Computed values

[DFT-r2SCAN] W in Im-3m, Re substituting for W at the (112) coherent twin boundary: Bader charge of Re (on the site nearest the fault plane) = -0.67 e, distance from Re to its nearest atom (on the site nearest the fault plane) = 2.733 Å, Bader charge of Re (far from the fault) = -0.71 e, distance from Re to its nearest atom (far from the fault) = 2.74 Å, relaxation volume (far from the fault) = -1.1 Å³
[r²SCAN+rVV10] vacuum-separated HfO2 (110) slab containing 6 cation planes and constructed from the tetragonal structure (space group P42/nmc), ε∥ = -1.5% (biaxial), both faces clean, (hkl) in the 3.6 × 3.6 × 5.2 Å setting (remark: not checked against measurements; it may have no barrier to the lower form; only metastable): effective coordination number in cation layer 1 (counted from the surface, mean of both faces) = 4.9, effective coordination number in cation layer 2 (counted from the surface, mean of both faces) = 6.5, effective coordination number in cation layer 3 (counted from the surface, mean of both faces) = 6.9
[PBEsol on rescaled r²SCAN geometries] RuSi in Pm-3m, unsupported (111) film with a thickness of 0.42 nm, made, 5-layer slab, Si-terminated on both sides (remark: this method missed its lab check on elements' work functions): work function = 5.16 eV
[r²SCAN ΔSCF on r²SCAN+rVV10 geometries] α-cristobalite SiO2(101) with 4.9 single silanols per nm², Cl atom (in Cl2H2MoNO; bonded to Mo; accepting an H bond from O; one of 2 alike) of the adsorbed product of the step O-MoOCl3* + NH3 → O-MoOCl2(NH2)* + HCl (earlier: MoOCl4 binds at O-H and loses Cl as HCl), coverage 0.61 per nm² (remark: its lab check passed, but had no case like this; the product may have lower forms): core-level Cl 2p3/2 binding energy (from the vacuum level of the adsorbate-free surface, calibrated to one measured line) = 204.34 eV
[r²SCAN-D4//ωB97X-D3(BJ)] the gas-phase dissociation CH2NHMe → CH2=NH + CH3, parent molecule: methylaminomethyl radical (remark: not checked against measurements): bond dissociation energy at 0 K = 0.90 eV
[transition-state theory on optB88-vdW//r²SCAN+rVV10] clean TiN(100) surface, reaction HfCl4 → HfCl3* + Cl* at a full inhibitor layer of acetylacetone (enol) (bound by Hacac → C5H7O2* + ½ H2; 3.4 per nm²), 1.78 nm² surface unit cell, gas-phase pressure of 10 Pa (remark: not checked against measurements; from a constrained structure, not a true saddle; the product can fall back, so it assumes a further step that takes 1 s; with estimated vibrations): log10 of the net rate per site in s⁻¹, ignoring competing reactions (150 °C) = -15.5, log10 of the net rate per site in s⁻¹, ignoring competing reactions (250 °C) = -15.1, log10 of the net rate per site in s⁻¹, ignoring competing reactions (350 °C) = -14.7
[rev-vdW-DF2 on r²SCAN+rVV10 geometries] amorphous HfAl2O5, reaction Al-O + NH3 → Al-NH2 + H-O of one molecule with one Al-O bond, at one 1.85 Å bond picked as typical, with the attacked Al bonded to 5 O, and the leaving O to 3 Al at angles of 100° and 131° to the bond (remark: barely checked against measurements; a learned potential made the glass; other bonds change too; probably about 0.2 eV too low, to judge by coupled cluster on molecules; the search is unsure in glasses with a metal; includes the molecule's move from another atom, where it may react more easily): activation barrier (from the molecule's lowest state beside the bond) = 1.95 eV
[r²SCAN-D4//ωB97X-D3(BJ)] gas-phase ion-pair formation e⁻ + PEt3 → PEt2⁻ + C2H5⁺ + e⁻ (remark: not checked against measurements): thermochemical threshold energy at 0 K = 10.31 eV
[optB88-vdW//rev-vdW-DF2] AlF3 adsorbed on the Al/Co-terminated CoAl(110) surface (remark: the same calculation in rev-vdW-DF2 missed its lab check): adsorption energy (negative if bound) = -1.92 eV, formation energy (against Al(s), HF(g) and H2(g)) = -5.99 eV
[HSE06-D3(BJ)//r²SCAN+rVV10] pristine AlN(10-10), etch step COF2(g) → COF (on 1 Al and 1 N) + F (on 1 Al) (COF2 breaking its C-F bond), in-plane cell area of 0.93 nm² (remark: not checked against measurements): reaction energy (from the separated reactants to the product) = -5.04 eV
[transition-state theory on rev-vdW-DF2//r²SCAN+rVV10] bare Ru(0001) surface, tetrakis(dimethylamido)hafnium adsorbed on a full inhibitor layer of thiophene (bound by thiophene → C4H4S*; 2.5 per nm²), less one molecule per cell,, 1.57 nm² surface unit cell, gas-phase pressure of 10 Pa (remark: not checked against measurements; with estimated vibrations): log10 of the equilibrium fractional coverage by the intact molecule, ignoring reactions (250 °C) = -7.3
[r²SCAN ΔSCF] Si, Te substitutional paired with a H interstitial (Te_Si–H_i), charge +1, atom: Si with 3 Si at 2.34 to 2.35 Å and 1 Te at 2.59 Å, 2.6 Å from the defect (remark: such values missed their lab check; one k-point can split like atoms by about 0.3 eV; the frozen core may make Si's shifts 10 to 20% too large): core-level Si 2p binding-energy shift (relative to the perfect crystal) = 0.89 eV, initial-state part of the Si 2p shift (relative to the perfect crystal) = 0.93 eV, final-state (screening) part of the Si 2p shift (relative to the perfect crystal) = -0.04 eV